| Compound | System | Functional | Smallest bonded Ru–Al distance [Å] | Longest Ru–Al bond length [Å] | Shortest Ru-Ru bond distance [Å] | Length of the longest ruthenium–ruthenium bond [Å] | Surface–adsorbate Ru–C bond length [Å] |
|---|---|---|---|---|---|---|---|
| bare RuAl(110) | surface Ru atom (bonded to 6 Al and 4 Ru, and to C of the adsorbate; 0.1 Å above the adsorbate-free surface's top heavy atom; one of 2 alike) beside intact adsorbed CoCp(CO)2, coverage 1.00 per nm² | r²SCAN+rVV10 | 2.58 | 2.71 | 2.94 | 3.06 | 1.97 |